## Nb2TiVO8 in Cm, +1.5% uniaxial strain along [001], other dimensions held
GGA-PBE results
net magnetic moment μ: 0.2 μ_B/atom